Computed values

α-cristobalite SiO2(101) surface with 4.9 single silanol groups per nm², C atom (in C4H10AlO4; bonded to 3 H and Al) of the adsorbed product of the step O-AlMe(OiPr)* + O3 → O-AlMe(OCMe2-OOOH)* (earlier: AlMe2(OiPr) monomer binds at O-H and loses Me as CH4), coverage 0.61 per nm² by PBEsol ΔSCF on r²SCAN+rVV10 geometries (remark: its lab check passed, but had no case like this; the product may have lower forms) → C 1s XPS binding energy referred to the vacuum level of the surface before adsorption and calibrated to a single measured peak 289.01 eV